Calculated properties

DD-r2SCAN predicts that a W–H defect pair (W<sub>Hf</sub>–H<sub>i</sub>) in monoclinic hafnium dioxide (spin-polarized, total moment 0 μB at charge state +3 and 1 μB at charge state +2) (remark: the pair isn't bound at some charges; the host also self-traps holes; such values missed their lab check) has a luminescence band width at 0 K for capture of a hole by the defect with charge +2 of 0.54 eV. DFT-r2SCAN predicts that C on O's site in monoclinic ZrO2 in P21/c (on the O site with 4 Zr neighbours at a mean 2.21 Å, net spin 1 μB at charge -1 and 0 μB at charge -2) (remark: one charge is never the lowest (negative U); the host also self-traps holes; such values missed their lab check) has a luminescence band width at 0 K for capture of a hole by the defect with charge -2 of 0.50 eV. DFT-HSE06 predicts that interstitial W in α-Al2O3 in R-3c (net spin 0 μB at charge +6 and 1 μB at charge +5, in a metastable form at charge +5) (remark: the same atoms are lower as another defect; one charge is never the lowest (negative U); an unsure charge correction; such values missed their lab check) has an emission linewidth at 0 K for electron capture by the +6 charge state of 0.75 eV. HISS predicts that a native O interstitial (O<sub>i</sub>) in ordered Hf<sub>0.5</sub>Zr<sub>0.5</sub>O<sub>2</sub> in Pc, monoclinic (spin-polarized, total moment 1 μB at charge state +1 and 0 μB at charge state 0) (remark: one charge is never the lowest (negative U); such values missed their lab check) has an emission linewidth at 0 K for electron capture by the +1 charge state of 0.61 eV.